Computed values

CH3OH* → CH3* + OH* elementary step on iridium (111) with 1.9 acac ligands per square nanometre, 1.61 nm² cell, acac: acetylacetonate; r2SCAN+rVV10//rev-vdW-DF2 (remark: the same calculation in rev-vdW-DF2 missed its lab check on clean surfaces' barriers; the barrier may be too high, as the path starts above the reactants' lowest state; only an estimate, as no saddle converged); activation energy (Ea) relative to the adsorbed reactant state 2.21 eV; transition-state energy relative to the separately adsorbed products 2.33 eV; apparent activation energy relative to the gas-phase reactant 1.19 eV
CH3OH* → CH2OH* + H* on Rh(111) with 2.5 nm⁻² of preadsorbed N,N'-dimethylacetamidinate, 1.57 nm² cell, Me-amd: N,N'-dimethylacetamidinate; optB88-vdW//rev-vdW-DF2 (remark: the same calculation in rev-vdW-DF2 missed its lab check on clean surfaces' barriers); activation energy (Ea) relative to the adsorbed reactant state 0.93 eV; transition-state energy relative to the separately adsorbed products 0.84 eV
SiCl3OCH(CH3)2* → CH3CH(CH3)O* + SiCl3* on the Si/Ti-terminated C54-TiSi2(131) surface, indexed with a < b < c; optB88-vdW//rev-vdW-DF2 (remark: the same calculation in rev-vdW-DF2 missed its lab check; the path may rise further; a lower path, on which other bonds change too, may exist; only an estimate, as no saddle converged; further bonds break past the saddle); activation energy (Ea) relative to the adsorbed reactant state 0.90 eV; apparent activation energy relative to the gas-phase reactant -0.44 eV
reaction Cu(Me-amd)* → Cu* + Me-amd* on Al-terminated θ-CuAl2(001) precovered with 2.7 CH3CH(CH2)CH3 per nm², 1.46 nm² cell, Me-amd: N,N'-dimethylacetamidinate; RPBE//rev-vdW-DF2 (remark: the surface itself rearranges; the saddle has no imaginary mode on a rigid slab; the search may have missed a lower arrangement of the layer); activation energy (Ea) relative to the adsorbed reactant state 0.35 eV
N(CH3)2* dissociation into CH3NCH2* and H* on Al-terminated Al3Ta(110) with 8.6 preadsorbed O atoms per nm², simulation cell of 1.4 nm² in the surface plane; optB88-vdW//rev-vdW-DF2 (remark: the same calculation in rev-vdW-DF2 missed its lab check on clean surfaces' barriers; the surface itself rearranges; the layer rearranges into a lower form than its reference; the layer has a lower arrangement that the search missed; counts from the reactant's rearranged layer; the search may have missed a lower arrangement of the layer); activation energy (Ea) relative to the adsorbed reactant state 1.64 eV
loss of one Cl ligand from Al(CH3CH(CH2)CH3)Cl2* to form Al(CH3CH(CH2)CH3)Cl* and Cl* on Ni2Al3(10-11) with Al termination; RPBE//rev-vdW-DF2; activation energy (Ea) relative to the adsorbed reactant state 0.33 eV; apparent activation energy relative to the gas-phase reactant -1.15 eV
RuOF4* → RuF4* + O* on Ru(0001) already carrying 15.7 × 10¹⁴ Zn adatoms/cm², simulation cell of 1.02 nm² in the surface plane; RPBE//rev-vdW-DF2 (remark: an adsorbed state may be short-lived; the barrier may be far too high, as the path may not begin at the reactant's lowest pose); activation energy (Ea) relative to the adsorbed reactant state 0.94 eV
H atom transfer from adsorbed PH3 to the Al-terminated NiAl(100) surface, leaving PH2*; optB88-vdW//rev-vdW-DF2 (remark: the same calculation in rev-vdW-DF2 missed its lab check); activation energy (Ea) relative to the adsorbed reactant state 0.37 eV; apparent activation energy relative to the gas-phase reactant -0.52 eV